Computed values

With DFT (LDA), we obtain for a neutral Zn vacancy in Cs4ZnAs2 [R-3m] (28-atom cell, from the pure elements) (remark: doubtful: it includes the strain energy of another functional's geometry) a formation energy of 1.73 eV.